First-principles data

With PBEsol, we obtain for orthorhombic TaCu$_3$Se$_2$S$_2$ in Cmm2 ((001) plane strained biaxially by +2%, remaining dimensions unchanged) an average distance from each atom to its closest neighbor of 2.350 Å, a smallest first-neighbour distance of selenium of 2.437 Å and a maximum first-shell Se–neighbour separation r$_{max}$ of 2.487 Å.
Calculations on HfW2TiO8 in P2/m (+2.4% biaxial strain in the (001) plane, other dimensions held) with r²SCAN yield an average distance from each atom to its closest neighbor of 2.014 Å, a smallest first-neighbour distance of tungsten of 1.923 Å and a maximum first-shell W–neighbour separation r$_{max}$ of 2.095 Å.
Calculations on Sn4S7Te in P3m1 (+3% biaxial strain in the (0001) plane, other dimensions held) with r2SCAN+D3(BJ) yield an average distance from each atom to its closest neighbor of 2.640 Å, a smallest first-neighbour distance of tellurium of 2.904 Å and a maximum first-shell Te–neighbour separation r$_{max}$ of 2.904 Å.
Calculations on SrPbTi2O6 in P4/mmm (+2% biaxial strain in the (001) plane, other dimensions held) with r²SCAN yield an average distance from each atom to its closest neighbor of 2.142 Å, a smallest first-neighbour distance of strontium of 2.776 Å and a maximum first-shell Sr–neighbour separation r$_{max}$ of 2.827 Å.
With PBE, we obtain for trigonal CuAu$_2$ in P$\bar{3}$m1 ((0001) plane strained biaxially by +1.5%, remaining dimensions unchanged) an average distance from each atom to its closest neighbor of 2.698 Å, a smallest first-neighbour distance of gold of 2.698 Å and a maximum first-shell Au–neighbour separation r$_{max}$ of 3.018 Å.
With r²SCAN, we obtain for a sheet of Sn2SbPCl2 an average distance from each atom to its closest neighbor of 2.437 Å, a thickness excluding van der Waals radii of 3.711 Å, an a-axis length of 4.156 Å, a unit-cell edge length b of 7.186 Å and an average distance from the Sb site to its 3 nearest neighbors of 2.807 Å.
With PBE, we obtain for cubic MoCaBa$_2$O$_6$ in Fm$\bar{3}$m ((001) plane strained biaxially by +3%, remaining dimensions unchanged) an average distance from each atom to its closest neighbor of 2.203 Å, a smallest first-neighbour distance of barium of 3.042 Å and a maximum first-shell Ba–neighbour separation r$_{max}$ of 3.085 Å.
With PBE, we obtain for a sheet of In$_2$Te$_3$ an average distance from each atom to its closest neighbor of 2.957 Å, a thickness excluding van der Waals radii of 7.085 Å, an a-axis length of 4.273 Å and an average distance from the In site to its 6 nearest neighbors of 3.044 Å.